GaCo5Mn4 (space group No. 123); Meep, on r²SCAN; wire grid polarizer contrast ratio at 248 nm: 23.6 dB; WGP transmittance at 248 nm: 49 %